Simulation summary

## first transition state in the aqueous cleavage of the Si-H bond of Si(SiH3)(CH3)(OH)-H (a cluster model of silicon with carbon) by F⁻, 3 further explicit waters, etchant at 1 mol/L, associative path; at this point: Si-F forms
B3LYP-D4/C-PCM results
Si–H(leaving group) distance: 1.479 Å
imag. freq. (abs. value): 47 cm^-1
forming Si–F bond distance: 2.274 Å
angle of the bond being formed to the leaving-group bond: 77 deg

## O atom adsorbed on bare InP(110), coverage 0.68 per nm²
r2SCAN+rVV10 results
minimum O-P distance between adsorbate O and surface P: 1.51 Å

## C1 Sn3 Zr5 (P6$_3$/mcm), r2SCAN structure
r2SCAN + Boltzmann transport with a constant mean free path results
remark: this method missed its lab check; so anisotropic that a polycrystal's value can lie far from the mean
apparent carrier concentration from the magnitude of the mean Hall coefficient at 295 K: 1.49 ×10²² cm⁻³
Hall mobility at 295 K normalized to a 1 nm mean free path: 1.93 cm²/(V s)

## bare Si(100) in the p(2×2) buckled-dimer reconstruction, surface Si atom (bonded to 3 Si, and to O of the adsorbate; 0.5 Å below the adsorbate-free surface's top heavy atom) beside intact adsorbed iPrOH, coverage 0.85 per nm²
r2SCAN+rVV10 results
shortest Si–Si bond length: 2.36 Å
maximum bond distance r$_{max}$(Si–Si): 2.40 Å
distance from surface Si to the bonded O atom of the adsorbate: 1.86 Å